DFT results

[HSE06 hybrid DFT] Cd14GeTe16 (space group P1): calculated band-gap energy = 1.23 eV